First-principles data

| Crystal | Space group | Theory | Remark | Result |
|---|---|---|---|---|
| ZnB4O7 | Cmcm | DFT-HSE06 | - | computed smallest valence-to-conduction band separation at the same k-point 7.93 eV; density ρ 4.06 g/cm³; ΔE vs. competing phases 44 meV per atom |
| Ca24CuMg7O32 | Fmmm | r²SCAN0 | the magnetic order is undecided | largest site-resolved magnetic moment 0.80 μB; saturation magnetisation μ_0M_s 0.01 T |